Calculated properties

Compound  Functional  Remark  Result
F-43m CuCl(110) on P-4m2 Ga2AsP(100) [zincblende (110)], fit 3  r2SCAN+rVV10 with HSE06 band edges  this method missed its lab check  valence band offset of CuCl with respect to Ga₂AsP -0.21 eV; conduction band offset of CuCl with respect to Ga₂AsP 0.40 eV
AlAs(110) (F-43m)/InGaP₂(100) (P-4m2) [zincblende (110)], fit 3  r2SCAN+rVV10 with dielectric-dependent hybrid r2SCAN band edges  this method missed its lab check  valence band offset of AlAs with respect to InGaP₂ -0.28 eV; conduction band offset of AlAs with respect to InGaP₂ 0.06 eV
CuInTe₂(110) (I-42d)/InAs(110) (F-43m)  r2SCAN+rVV10 with dielectric-dependent hybrid r2SCAN band edges  -  valence band offset of CuInTe₂ with respect to InAs 0.29 eV
AlP(110) (F-43m)/ZnGeAs₂(110) (I-42d), fit 4  HSE06 hybrid DFT  this method missed its lab check  valence band offset of AlP with respect to ZnGeAs₂ -1.19 eV; conduction band offset of AlP with respect to ZnGeAs₂ 0.03 eV
Sr₂TiO₄(110) (I4/mmm)/La₂SiO₅(100) (P2₁/c)  r2SCAN+rVV10 with HSE06 band edges  -  valence band offset of Sr₂TiO₄ with respect to La₂SiO₅ 0.80 eV; conduction band offset of Sr₂TiO₄ with respect to La₂SiO₅ -1.90 eV
CdS(110) (F-43m)/CuGaTe₂(110) (I-42d)  r2SCAN+rVV10 with dielectric-dependent hybrid r2SCAN band edges  -  valence band offset of CdS with respect to CuGaTe₂ -1.96 eV
AgScO₂(01-12) (R-3m)/AlSb(110) (F-43m)  r2SCAN+rVV10 with HSE06 band edges  -  valence band offset of AgScO₂ with respect to AlSb -1.92 eV; conduction band offset of AgScO₂ with respect to AlSb 0.05 eV
LaCuOSe(101) (P4/nmm)/Lu₂SiO₅(11-1) (C2/c)  r2SCAN+rVV10 with HSE06 band edges  -  valence band offset of LaCuOSe with respect to Lu₂SiO₅ 3.72 eV; conduction band offset of LaCuOSe with respect to Lu₂SiO₅ -0.17 eV
AgInS₂(110) (I-42d)/AlInP₂(100) (P-4m2) [zincblende (110)], fit 3  HSE06 hybrid DFT  this method missed its lab check  valence band offset of AgInS₂ with respect to AlInP₂ -0.33 eV; conduction band offset of AgInS₂ with respect to AlInP₂ -1.05 eV
B₆O(10-11) (R-3m)/Li₃TaO₄(010) (C2/c)  r2SCAN+rVV10 with HSE06 band edges  -  valence band offset of B₆O with respect to Li₃TaO₄ 2.69 eV; conduction band offset of B₆O with respect to Li₃TaO₄ -0.67 eV
Mg₃Sb₂(0001) (P-3m1)/Sb₂Se₃(100) (Pnma)  r2SCAN+rVV10 with HSE06 band edges  -  valence band offset of Mg₃Sb₂ with respect to Sb₂Se₃ 0.84 eV; conduction band offset of Mg₃Sb₂ with respect to Sb₂Se₃ 0.02 eV
Si(110) (Fd-3m)/BeTe(110) (F-43m)  r2SCAN+rVV10 with HSE06 band edges  -  valence band offset of Si with respect to BeTe 0.25 eV
AgAuF₄(100) (I4/mcm)/SnO(001) (P4/nmm)  r2SCAN+rVV10 with HSE06 band edges  -  valence band offset of AgAuF₄ with respect to SnO -1.19 eV; conduction band offset of AgAuF₄ with respect to SnO 0.87 eV
I-42d ZnSiAs2(110) on I-42d AgAlS2(110), fit 2  r2SCAN+rVV10 with dielectric-dependent hybrid r2SCAN band edges  this method missed its lab check  valence band offset of ZnSiAs₂ with respect to AgAlS₂ 1.44 eV; conduction band offset of ZnSiAs₂ with respect to AgAlS₂ -0.59 eV
NiFe₂O₄(100) (Imma) [spinel (110)]/Cu₃TaSe₄(110) (P-43m)  r2SCAN+rVV10 with HSE06 band edges  -  valence band offset of NiFe₂O₄ with respect to Cu₃TaSe₄ -1.06 eV; conduction band offset of NiFe₂O₄ with respect to Cu₃TaSe₄ -0.94 eV
Ag₂BaS₂(0001) (P-3m1)/CsO(010) (Immm)  r2SCAN+rVV10 with HSE06 band edges  -  valence band offset of Ag₂BaS₂ with respect to CsO -1.36 eV; conduction band offset of Ag₂BaS₂ with respect to CsO -2.60 eV